Computed values

[r²SCAN ΔSCF on r²SCAN+rVV10 geometries] Ru(0001)-p(2×2)-O (θ = 1/4, hcp sites), surface Ru atom (bonded to O and 9 Ru, and to Cl of the adsorbate; 1.1 Å below the adsorbate-free surface's top heavy atom; one of 2 alike) beside intact adsorbed NbCl5, coverage 0.99 per nm² (remark: its lab check passed, but had no case like this): core-level Ru 3d5/2 binding energy (from the Fermi level, calibrated to one measured line) = 280.14 eV, core-level Ru 3d5/2 binding-energy shift (relative to the substrate's own line) = 0.14 eV, initial-state part of the Ru 3d5/2 shift (relative to the substrate's own line) = 0.20 eV, final-state (screening) part of the Ru 3d5/2 shift (relative to the substrate's own line) = -0.06 eV